DFT results

IrCu3 (Pm-3m) / SCAN+rVV10 / energy of formation: 0.1 eV/atom